Calculations on monoclinic La8Mg2Zn (C2/m, #12) with DFT-r2SCAN yield a La–Mg nearest-neighbor distance of 3.31 Å and a La–Zn nearest-neighbor distance of 3.31 Å.
Calculations on monoclinic YMg9Au3 (C2/m, #12) with DFT-r2SCAN yield a Mg–Au nearest-neighbor distance of 2.79 Å and an Y–Mg nearest-neighbor distance of 3.36 Å.
Calculations on CsNaNpCl6 (P-31c) with r2SCAN+rVV10 yield a Np–Cl nearest-neighbor distance of 2.61 Å, a Na–Cl nearest-neighbor distance of 2.77 Å and a Cs–Cl nearest-neighbor distance of 3.43 Å.
With DFT-r2SCAN, we obtain for Rh2TiAl (I4/mmm) a Rh–Al nearest-neighbor distance of 2.64 Å and a Rh–Ti nearest-neighbor distance of 2.64 Å.
With DFT-r2SCAN, we obtain for rhombohedral BaPdCu2 (R3m, #160) a Cu–Cu nearest-neighbor distance of 2.52 Å, a Pd–Cu nearest-neighbor distance of 2.54 Å and a Ba–Cu nearest-neighbor distance of 3.03 Å.
With r2SCAN+rVV10, we obtain for orthorhombic SrZnSnSe4 (Ama2, #40) a Zn–Se nearest-neighbor distance of 2.39 Å, a Sn–Se nearest-neighbor distance of 2.49 Å and a Sr–Se nearest-neighbor distance of 3.21 Å.
With r2SCAN+rVV10, we obtain for CsSrBr2Cl (P4/mmm) a Sr–Cl nearest-neighbor distance of 2.80 Å, a Sr–Br nearest-neighbor distance of 2.97 Å and a Cs–Br nearest-neighbor distance of 4.08 Å.
Calculations on orthorhombic CrMn2Co3 (Cmmm, #65) with DFT-r2SCAN yield a Cr–Co nearest-neighbor distance of 2.41 Å and a Mn–Co nearest-neighbor distance of 2.44 Å.